Formula & System & Functional & Remark & Shift in electron barrier height (positive if the EWF increases) [eV] \\
\hline
substitutional Si on the Hf site in the TiN(001)/m-HfO2(010)/TiN(001) MIM stack, O-rich by 7.5 per nm² & site in the monoclinic-phase HfO2 film with 7 O bonds, 3.4 Å from the electrode's outermost plane at interface 1, 9.4×10¹³ cm⁻² & LAK & one site in one model; the defect moves or rebonds away from this site; includes a wider rearrangement of the stack; another form of the defect shifts it differently; only its sign was checked against measurements & -0.14 \\
an O vacancy in a stack of orthorhombic Hf0.5Zr0.5O2 between TiN(111) electrodes with 5.6 more O per nm² & 4.1 Å from the electrode's outer plane at interface 1, in the orthorhombic Hf0.5Zr0.5O2, at a site bonded to 2 Hf + 2 Zr, 6.3×10¹³ per cm² & LAK & one site in one model; another form of the defect shifts it differently; the oxide holds a little charge at the Fermi level; only its sign was checked against measurements & 0.37 \\